Computed values

Ti2ZnN (space group P63/mmc) | MACE-MPA-0 (machine-learned potential) | V/N 13 A^3/atom
Cd5Hg2S6Se (space group Imm2), +2% uniaxial strain along [100] | Stillinger-Weber (force field) | min. optical phonon freq. at Γ (imag. as negative) 40.01 cm^-1